{"formula": "trigonal intermetallic Au₄Ag₅InSn₂", "sg": "P3m1, no. 156", "case": "V_Au⁰ (site 1 of 4), pure-element reservoirs, 48-atom supercell", "xc": "PET-OMAD-S (machine-learned potential)", "E_form [eV]": 0.85}
{"formula": "tetragonal intermetallic BaIrPtGa₂", "sg": "P4/nmm, no. 129", "case": "Pt_Ir⁰, pure-element reservoirs, 30-atom supercell", "xc": "r²SCAN", "E_form [eV]": -0.83}
{"formula": "orthorhombic La₃SbO₇", "sg": "Cmcm, no. 63", "case": "Oᵢ⁰, pure-element reservoirs, 44-atom supercell", "xc": "HSE", "E_form [eV]": 1.14}
{"formula": "triclinic intermetallic Rh₂Cu₅", "sg": "P1̄, no. 2", "case": "V_Rh⁰, supercell of 28 atoms, under copper-rich conditions", "xc": "HSE", "remark": "doubtful: it includes the strain energy of another functional's geometry", "E_form [eV]": 0.93}
{"formula": "monoclinic Ge₉Si₅", "sg": "Cm, no. 8", "case": "Siᵢ⁰, supercell of 42 atoms, under silicon-rich conditions", "xc": "HSE", "remark": "doubtful: it includes the strain energy of another functional's geometry", "E_form [eV]": 4.76}
{"formula": "rhombohedral intermetallic Mg₂Pd₄AuBi", "sg": "R3̄m, no. 166", "case": "V_Au⁰, pure-element reservoirs, 32-atom supercell", "xc": "PET-OMat-S (machine-learned potential)", "E_form [eV]": 1.61}
{"formula": "hexagonal Mo₂S₂SeTe", "sg": "P6̄m2, no. 187", "case": "V_Se⁰, pure-element reservoirs, 36-atom supercell", "xc": "r²SCAN+rVV10", "E_form [eV]": 3.17}
{"formula": "hexagonal intermetallic Ca₂RhIn₃", "sg": "P6₃/mmc, no. 194", "case": "V_Ca⁰, pure-element reservoirs, 36-atom supercell", "xc": "DFT-LDA", "remark": "doubtful: it includes the strain energy of another functional's geometry", "E_form [eV]": 2.58}